compound, space group, case, method, remark, result
TaMoIrCo5, Amm2, +2% biaxial strain in the (001) plane, DFT (PBE), -, "DOS near EF (about ±0.2 eV) 0.808 states/eV per atom; near-EF spin polarization 3.09 %; largest local spin magnetic moment μ_spin 0.778 μ_B; strain-induced change in total energy 13.79 meV atom⁻¹; average in-plane normal stress (+ tensile, − compressive) 8.949 GPa"
Ni5AuSn2, Amm2, at 5 GPa, DFT (r2SCAN), -, DOS near EF (about ±0.2 eV) 0.538 states/eV per atom
ZrVN2, P-3m1, -, DFT (r2SCAN), -, DOS near EF (about ±0.2 eV) 0.397 states/eV per atom; average Fermi velocity 3.474 10⁵ m/s; near-EF spin polarization 52.61 %; largest local spin magnetic moment μ_spin 1.187 μ_B
AgPt3Au2, C2, -, optB86b-vdW, -, DOS near EF (about ±0.2 eV) 0.724 states/eV per atom
Co3Fe, Pm-3m, -, BLYP, -, DOS near EF (about ±0.2 eV) 1.059 states/eV per atom; near-EF spin polarization -73.30 %; largest local spin magnetic moment μ_spin 2.673 μ_B
TiCoCuAl, P4mm, -, r2SCAN+rVV10, -, DOS near EF (about ±0.2 eV) 0.642 states/eV per atom; average Fermi velocity 3.086 10⁵ m/s
PbCaTa2O6, I-42m, -, DFT (r2SCAN), -, DOS near EF (about ±0.2 eV) 0.344 states/eV per atom
TiTaCo3Al3, R-3m, -, DFT (PBEsol), -, DOS near EF (about ±0.2 eV) 0.630 states/eV per atom
SrNbO3, Imma, -, DFT (r2SCAN), -, DOS near EF (about ±0.2 eV) 0.261 states/eV per atom
PdPtNi6, Pmm2, -, DFT (r2SCAN), -, DOS near EF (about ±0.2 eV) 1.352 states/eV per atom; near-EF spin polarization -79.25 %; largest local spin magnetic moment μ_spin 0.891 μ_B
La3Sn, Pm-3m, -, PBE+D3(BJ), -, DOS near EF (about ±0.2 eV) 1.312 states/eV per atom; modulus of rigidity (Hill average) 27.14 GPa; VRH Young's modulus 68.35 GPa; single-crystal elastic constant C11 72.43 GPa; single-crystal elastic constant C12 34.67 GPa; single-crystal elastic constant C44 34.62 GPa
IrCu2, I4/mmm, -, DFT (PBE), -, DOS near EF (about ±0.2 eV) 0.896 states/eV per atom; average Fermi velocity 3.747 10⁵ m/s
Fe6CoPt, P4/mmm, +1.6% equibiaxial strain in (100), PW91, -, DOS near EF (about ±0.2 eV) 0.639 states/eV per atom; near-EF spin polarization -39.46 %; largest local spin magnetic moment μ_spin 2.754 μ_B
MnFeCo6, P4/mmm, +0.8% equibiaxial strain in (110), DFT (PBE), doubtful, DOS near EF (about ±0.2 eV) 1.195 states/eV per atom; near-EF spin polarization -52.28 %; largest local spin magnetic moment μ_spin 2.581 μ_B
MgLuIn3Tl3, P-4m2, -, DFT (PBEsol), -, DOS near EF (about ±0.2 eV) 0.509 states/eV per atom
SnGe9, Imm2, -, RPBE, doubtful, DOS near EF (about ±0.2 eV) 0.041 states/eV per atom